formula & symmetry & functional & average volume per atom [Å^3/atom] \\
\hline
PtSeO4 & I-4 & PBEsol & 13.4 \\